First-principles data

According to r²SCAN, monoclinic Ag$_{3}$CaIn$_{2}$ in C2/m has an elastic constant C$_{11}$ of 90.9 GPa, an elastic constant C$_{12}$ of 50.3 GPa, an elastic constant C$_{13}$ of 57.3 GPa, an elastic constant C$_{22}$ of 105 GPa, an elastic constant C$_{23}$ of 37.3 GPa and an elastic constant C$_{33}$ of 95.1 GPa.